Calculated properties

Within MS1, a neutral zirconium-on-vanadium antisite (Zr_V) in Ni3 V1 Zr2 in R-3m, no. 166 (24-atom supercell) is found to have a density of states within about 0.4 eV of the Fermi energy of 1.129 states/eV per atom. Within HSE, a neutral yttrium vacancy defect (v_Y) in Ru1 Y1 Zn4 in F-43m, no. 216 (24-atom supercell) is found to have a density of states within about 0.4 eV of the Fermi energy of 0.583 states/eV per atom.